Computed values

| Formula | Space group | Theory | Remark | Result |
|---|---|---|---|---|
| Co-Pt-Al compound Co4PtAl5 | P4/mmm | r²SCAN | - | formation energy -0.62 eV per atom |
| LaSiAs3 | Pna2_1 | r²SCAN | - | distance to the next valence band 0.00 eV |
| C8H15N5O8 | P-1 | r2SCAN+rVV10 | - | nearest neighbours (H–N) 1.01 Å; nearest neighbours (H–O) 1.05 Å; nearest neighbours (C–H) 1.09 Å; nearest neighbours (C–O) 1.22 Å |
| SrCa2TeO6 | R-3 | r²SCAN | - | field gradient Vzz (Sr) 5.13 ×10²¹ V/m²; field gradient's asymmetry (Sr) 0.00; quadrupole coupling size (Sr) 37.8 MHz; highest NQR line (Sr) 6.30 MHz; field gradient Vzz (Ca) 3.45 ×10²¹ V/m²; field gradient's asymmetry (Ca) 0.00 |
| Ni6Ir2Si (nickel iridium silicide) | C2/m | r²SCAN | - | states at the Fermi level per eV per atom of its element (Ni 3d) 0.91; states at the Fermi level per eV per atom of its element (Ir 5d) 0.81; states at the Fermi level per eV per atom of its element (Si 3p) 0.13 |
| C20H14BN | P2_1 | HSE06 | - | calculated least direct gap 2.93 eV; calculated band gap with spin-orbit coupling 2.85 eV |
| La-Mg-Al compound LaMg4Al2 | Cmmm | r²SCAN | - | nearest neighbours (Al–Al) 2.53 Å; nearest neighbours (Mg–Al) 2.82 Å; nearest neighbours (La–Al) 3.42 Å |
| AgTlSbBr6 | P-31c | r2SCAN+rVV10 | - | permittivity at 633 nm (ε1) 5.0; permittivity at 633 nm (ε2) 0.84 |
| K2BaThO4 (potassium barium thorium oxide) | P2/m | r²SCAN | - | distance to the next valence band 0.20 eV |
| (XeF2)(N2O4) | P-1 | r2SCAN+rVV10 shifted to the HSE06 gap | - | refractive index at 589 nm (at 16° from c) 1.65; refractive index at 589 nm (at 20° from b) 1.79; refractive index at 589 nm (at 16° from a) 1.90 |
| YPdP (yttrium palladium phosphide) | P6_3/mmc | r²SCAN | - | mean Bader charge (Y) 1.84 e; mean Bader charge (Pd) -0.76 e; mean Bader charge (P) -1.07 e |
| cubic lithium iodide | - | r2SCAN+rVV10 | - | mean Bader basin volume (Li) 4.2 Å³; mean Bader basin volume (I) 48.9 Å³ |
| Ba-Au-Zn compound Ba3Au4Zn7 | C2/m | r²SCAN | - | plasma frequency 3.45 eV; rms Fermi velocity 4.99 ×10⁵ m/s; resistivity times mean free path 22.8 ×10⁻¹⁶ Ω m²; lowest plasma frequency 2.44 eV; highest plasma frequency 4.29 eV; resistivity times mean free path along best axis 15.8 ×10⁻¹⁶ Ω m² |
| Ba-Bi compound Ba2Bi3 | Pnna | r2SCAN+rVV10 | - | states at Fermi level with spin-orbit coupling 0.32 per eV per atom |
| YAgIn6 | Cmmm | r²SCAN | - | nearest neighbours (Ag–In) 2.85 Å; nearest neighbours (In–In) 3.00 Å; nearest neighbours (Y–In) 3.29 Å |
| Ac2ReO5 (actinium rhenium oxide) | I4/m | r2SCAN+SOC | - | valence spin splitting 0.00 meV; valence spin splitting coefficient α 0.00 eV Å; conduction spin splitting 0.00 meV; conduction spin splitting coefficient α 0.00 eV Å |
| Sc2Ni2Pd | P4/mbm | r²SCAN | metallic, and in good metals electrons carry most of the heat | bulk over shear modulus 3.49; longitudinal sound speed 5.07 km/s; transverse sound speed 2.31 km/s; mean sound speed 2.60 km/s; Debye temperature 310 K; minimum lattice thermal conductivity 0.86 W/(m K) |
| ZnF3 (zinc fluoride) | Pm-3m | r²SCAN | - | interband ε2 (0.5 eV) 25; interband ε2 (0.75 eV) 14; interband ε2 (1 eV) 4.5; interband ε2 (1.25 eV) 3.3; interband ε2 (1.5 eV) 3.8; interband ε2 (2 eV) 1.9 |
| Mo-Pd-In compound MoPd6In | P4/mmm | r²SCAN | - | mean Bader charge (Mo) 1.05 e; mean Bader charge (Pd) -0.31 e; mean Bader charge (In) 0.80 e |
| Y2InTe4 (yttrium indium telluride) | Fd-3m | r2SCAN+rVV10 | - | field gradient Vzz (Y) -0.73 ×10²¹ V/m²; field gradient's asymmetry (Y) 0.00; field gradient Vzz (In) 0.00 ×10²¹ V/m²; field gradient Vzz (Te) 24.5 ×10²¹ V/m²; field gradient's asymmetry (Te) 0.00 |
| Sr-Au-Zn-In compound Sr2Au3Zn4In | P-4m2 | r²SCAN | - | interband ε2 (3 eV) 5.7; interband ε2 (5 eV) 5.6 |
| Sc3Zr3RhTe2 | P-62m | r²SCAN | - | wavelength (dip in reflectance) 400 nm; reflectance (dip in reflectance) 43 % |
| Ti4InSbN2 | P-6m2 | r²SCAN | - | interband ε2 (0.5 eV) 51; interband ε2 (0.75 eV) 38; interband ε2 (1 eV) 38; interband ε2 (1.25 eV) 32; interband ε2 (1.5 eV) 25; interband ε2 (2 eV) 19 |
| CsNiRhBr6 (cesium nickel rhodium bromide) | P312 | r2SCAN+U+rVV10 | - | nearest neighbours (Rh–Br) 2.49 Å; nearest neighbours (Ni–Br) 2.55 Å; nearest neighbours (Cs–Br) 3.55 Å |